Calculated properties

crystal, symmetry, functional, formation energy relative to the convex hull [meV atom⁻¹], atomization energy per atom [eV/atom], mass density [g/cc]
C16H20N2, P21/c, r²SCAN+rVV10, 145, 4.78, 1.25